GGA-PBEsol run on hydroxylated α-Al2O3(0001) surface with 15.3 bridging OH groups per nm², band of the bend of OH bonded to two Al (the highest in wavenumber of 3 such; one mode per cell) at the reacting site after the step O-H* + O-MoF5* → (O)2MoF4* + HF (earlier: MoF6 binds at O-H and loses F as HF), 1.4 nm² supercell (remark: such values missed their lab check in r2SCAN+rVV10; the product may have lower forms) finished: harmonic vibrational frequency = 1063 1/cm
rev-vdW-DF2 run on α-cristobalite SiO2(101) with 4.9 single silanols per nm², band of the antisymmetric C-H stretch of CH2 bonded to two C (mixed with the C-H stretch of CH bonded to two C and Ir; 3 modes per cell) at the reacting site after the step O-H* + Ir(EtCp)(cod) → O-Ir(cod)* + EtCpH (cod = 1,5-cyclooctadiene), 1.6 nm² cell (remark: such values missed their lab check in r2SCAN+rVV10; the product may have lower forms) finished: harmonic vibrational frequency (intensity-weighted average) = 2989 1/cm